HSE06 on r²SCAN geometries gives Tl-doped Si$_3$Ge (P-4m2, 1.5×10²¹ cm⁻³, 12.5% of Ge sites substituted) (ordered alloy, periodic array of neutral dopants, at the undoped r2SCAN lattice, no spin-orbit coupling) (remark: this method missed its lab check) an optical effective mass (undoped host with as many holes in rigid bands) of 0.375 m_e and a unscreened plasma energy (undoped host with as many holes in rigid bands) of 2.36 eV.